{"compound": "amorphous mixed oxide of indium, gallium and zinc in the atomic proportions 2:3:1", "system": "O atom (bonded to 3 Ga at 1.84 to 1.95 Å), quenched structure 2, no defects", "method": "LAK on r2SCAN geometries", "remark": "such values missed their lab check; a learned potential made the glass", "C_Q(¹⁷O) [MHz]": 5.71}
{"compound": "aqueous [As(H3SiO4)(OH)2]", "system": "trigonal pyramidal, singlet, ligand bound by 1 O, protonated at O ×3; ligand, in any protonation state: silicate", "method": "ωB97M-V/SMD//B3LYP-D4 with no outer waters", "IAO charge on As [e]": 1.41, "IAO charge on the H3SiO4 ligand [e]": -0.56, "average IAO charge per hydroxide ligand [e]": -0.42, "most positive IAO partial charge among the hydrogen atoms [e]": 0.428}
{"compound": "N/F-substituted BaTiO3 in the perovskite structure (1 O-site N and 1 O-site F per 8 f.u.)", "system": "lowest-energy ordering found, stress-free Cm structure, pseudocubic setting with a ≤ b ≤ c, clamped single-domain response at 0 K", "method": "DFT-LDA", "remark": "the same calculation in r2SCAN+rVV10 missed its lab check; a very soft mode makes the permittivity uncertain along one axis; functionals disagree over twofold along one direction; the cell is polar, so this may be a frozen ferroelectric's response", "mean static relative permittivity": 570, "total (electronic + ionic) dielectric constant along a": 840, "static permittivity in the b direction": 840, "static dielectric tensor component εcc": 33.9}
{"compound": "the second transition state in the aqueous cleavage of the Ge-O bond of Ge(OH)2F-OSiH3 (a cluster model of SiGe's oxide) by HF with H3O⁺", "system": "3 further explicit waters, etchant at 1 mol/L, its parts already together, associative path; at this point: H transfer", "method": "B3LYP-D4/C-PCM", "Ge–O distance to the leaving group [angstrom]": 1.793, "imaginary-mode frequency νi (magnitude) [cm^-1]": 441}
{"compound": "gaseous BMe3(NMe3)⁺", "system": "doublet, cation of: trimethyl(trimethylamine)boron", "method": "ωB97X-D3(BJ)", "zero-point vibrational energy (ZPVE) [eV]": 6.529}
{"compound": "Y atom dissolved interstitially in amorphous Ti42C17N41", "system": "starting positions at the largest voids, after relaxation, mean over sites", "method": "PBEsol on r2SCAN geometries", "remark": "the same calculation in r2SCAN missed its lab check; a learned potential made the glass; other atoms move most in some hops; single hops understate the barrier to diffusion", "migration barrier of the lowest-energy single hop, relative to its starting site [eV]": 1.96, "saddle-point solution energy of the lowest-barrier hop vs. bulk Y [eV]": -1.49}
{"compound": "gas-phase reaction AlH(CH3)Cl → Al(CH3)Cl + H", "method": "a collision-limit estimate on PBE0-D3(BJ) with Lindemann falloff", "remark": "not checked against measurements", "log10 of the upper-bound first-order rate constant (s⁻¹) at 300 °C under 100 Pa of N2": -13.9}
{"compound": "substrate-free film with 6 layers of cations cut parallel to (001) from a theta-phase Al2O3 crystal (C2/m)", "system": "2×1 slab supercell, top and bottom each binding 2 H2O per 34 Å² cell, (hkl) in the 11.8 × 2.9 × 5.6 Å setting", "method": "r2SCAN+rVV10", "remark": "not checked against measurements", "effective coordination number (ECN) in cation layer 1 from the surface, top and bottom averaged": 4.9, "effective coordination number (ECN) in cation layer 2 from the surface, top and bottom averaged": 4.9, "effective coordination number (ECN) in cation layer 3 from the surface, top and bottom averaged": 4.9}